## InGaTe2 (R-3m), Pb substituting for In, 1 in 7
DFT (r2SCAN) results
electronic DOS in a window of about ±0.4 eV centered on the Fermi energy: 0.369 states/eV per atom

## cubic tellurium (Te) (Pm3̄m)
DFT (PBEsol) results
electronic DOS in a window of about ±0.4 eV centered on the Fermi energy: 0.586 states/eV per atom